DFT results

An O atom (bonded to 4 In; 2.65 Å from the defect) at an O vacancy holding one H (charge -1; as H on metal; the missing O was bonded to 2 In and 1 Zn; nearest metals Zn at 1.4 Å, Ga at 1.5 Å, In at 2.4 Å, Zn at 2.9 Å and Zn at 3.5 Å) in amorphous InGaZnO4 generated with a cooling rate of 3 K/ps was studied in LAK on r2SCAN geometries (remark: such values missed their lab check; a learned potential made the glass; metals trap two of the electrons, and in HSE06 such forms are almost never as stable as charge +1), where its oxygen-17 quadrupolar coupling C_Q equals -2.23 MHz.